When interstitial O in amorphous In-Ga-Zn-O with an In:Ga:Zn atomic ratio of 3:1:1 (site forming a peroxide in charge state 0, one O bonded to Ga (1.97 Å) and In (2.19 Å), the other to Zn (2.01 Å) and In (2.20 Å)) is calculated with HSE06 (relaxed in HSE06) (remark: a learned potential made the glass; not checked against measurements, and a related check on crystals missed; one site in one model), the (0/2-) transition level above the valence band is 1.64 eV.
When (1,3-cyclohexadiene)(p-cymene)ruthenium adsorbed on a full inhibitor layer of (dimethylamino)trimethylsilane (bound by SiMe3(NMe2) → SiC5H14N* + ½ H2; 1.9 per nm²), less one molecule per cell, on Ru (0001), bare (A = 1.57 nm² per cell) is calculated with transition-state theory on r2SCAN+rVV10 (remark: not checked against measurements; with estimated vibrations), the Arrhenius activation energy of molecular desorption at 250 °C is 2.33 eV, the log10 of the pre-exponential factor for molecular desorption in s⁻¹ at 250 °C is 19.7, the log10 k_des (k_des in s⁻¹) for desorption of the intact molecule at 150 °C is -8.1, the log10 k_des (k_des in s⁻¹) for desorption of the intact molecule at 250 °C is -2.7 and the log10 k_des (k_des in s⁻¹) for desorption of the intact molecule at 350 °C is 0.9.
When Si on Ga's site next to a vacancy of O in InGaZnO4 [P2/m] (with its cations ordered, on the O site with 1 Ga + 3 In neighbours at a mean 2.15 Å, net spin 1 μB at charge +2 and 0 μB at charge +1, in a metastable form at charge +1) is calculated with HSE (remark: one charge is never the lowest (negative U); the pair isn't bound at some charges; from an extrapolated curve; such barriers missed their lab check, and real ones can be far lower), the classical barrier for electron capture at charge state +2 (configuration-coordinate diagram) is 0.05 eV, the Marcus activation energy for electron capture by the defect in charge state +2 is 0.07 eV and the Eb (Marcus), hole capture, q = +1 is 1.08 eV.
When the gas-phase dissociative electron attachment e⁻ + Cu(OEt) → Cu⁻ + OEt is calculated with r2SCAN-D4//ωB97X-D3(BJ) (remark: not checked against measurements; a structure keeps a stray imaginary mode), the thermochemical threshold at 0 K is 1.24 eV.
When the formation of the SbF₂⁺/Cl⁻ ion pair in electron collisions with free SbF₂Cl molecules is calculated with r2SCAN-D4//ωB97X-D3(BJ) (remark: not checked against measurements), the thermochemical threshold at 0 K is 8.80 eV.
When gaseous Fe(CO)2(NO)⁻ (singlet, anion of: dicarbonyl(nitrosyl)iron) is calculated with ωB97X-D3(BJ) (remark: a ground state's spin is unsure), the ZPE is 0.600 eV, the lowest harmonic vibrational frequency is 59 cm^-1 and the largest harmonic wavenumber is 1998 cm^-1.
We ran r²SCAN on a Zn atom (neighbours O at 1.91, 1.94 and 1.96 Å; nearest metal Zn at 2.97 Å; 2.37 Å from the defect) at an O vacancy (charge +1; the missing O was bonded to 4 Zn; nearest metals Zn at 1.9 Å, Zn at 2.1 Å, Zn at 2.3 Å, Zn at 2.4 Å and Zn at 3.4 Å) in amorphous In-Zn mixed oxide with a molar In-to-Zn ratio of 1:3 (remark: a learned potential made the glass; the structure isn't a minimum in HSE06; it may ionize in a larger cell; this form is never the stable one in HSE06) and found that its local s spin magnetization inside the PAW sphere is 0.004 electrons, its p spin population ρp inside the atom's PAW sphere is 0.006 electrons and its local d spin magnetization in the PAW sphere is 0.007 electrons.
We ran transition-state theory on optB88-vdW//r2SCAN+rVV10 on the reaction MoO2Cl2 → MoO2Cl* + Cl* at a full inhibitor layer of ethanol (bound by EtOH → C2H5O* + ½ H2; 5.9 per nm²), less one molecule per cell, on Mo (110), bare (10 Pa gas pressure, 1.54 nm² cell) (remark: not checked against measurements; an unconfirmed saddle; the product can fall back, so it assumes a further step that takes 1 s; the reference layer relaxed to a lower form; with estimated vibrations) and found that its lg(r_net / s⁻¹) per site, competing pathways excluded, T = 250 °C is 0.4, its lg(r_net / s⁻¹) per site, competing pathways excluded, T = 400 °C is 0.3 and its lg(r_net / s⁻¹) per site, competing pathways excluded, T = 550 °C is 0.3.